Simulation summary

compound; space group; functional; result
Rb2TiF6; P63mc; r2SCAN shifted to the HSE06 gap; "real part of the refractive index at 589 nm with the electric field perpendicular to c 1.52; refractive index n in the crystallographic c direction at λ = 589 nm 1.51"
Fe2SnCl8; C2/m; r2SCAN+U+rVV10 shifted to the HSE06 gap; "n_b(589 nm) 1.92; principal refractive index at 589 nm (36° from a) 2.24; refractive index at 589 nm at 24° to the c axis 2.45"